1. Ru_Al at the (112)[1-10] symmetric tilt grain boundary in θ-CuAl2, solute concentration at the boundary of 1 atom/0.83 nm²: RPBE (remark: not checked against measurements; a lower, rearranged form isn't counted) minimum segregation energy over all sites, relative to a substitutional site in bulk CuAl2 (negative if bound) -1.09 eV
2. Al substituting for Cu at the metastable form of the coincidence interface of Al-terminated θ-CuAl2(001) with Ta-terminated WC-type TaN(0001), single antisite per 1.08 nm², domain-matched 3:15 in surface cells, rotated 15°, residual strain of 0.1% and -3.7% in the TaN: r2SCAN (remark: not checked against measurements; an idealized interface, with no sites tried inside the TaN; the clean interface may be only metastable) minimum segregation energy over all sites, relative to a substitutional site in bulk CuAl2 (negative if bound) -1.08 eV